* unsupported (100) nanosheet comprising 6 cationic layers of orthorhombic Pca21-HfO2, polar axis c, 1×2 cell, bare, doped with 1 Ta for Hf and 1 N for O per 51 Å² cell, dopants in the middle layers: r²SCAN+rVV10 (remark: not checked against measurements; the doped film is only metastable) minimum separation d_min between tantalum and nitrogen atoms 1.94 Å, mean change of the bond vectors well away from the dopants 0.03 Å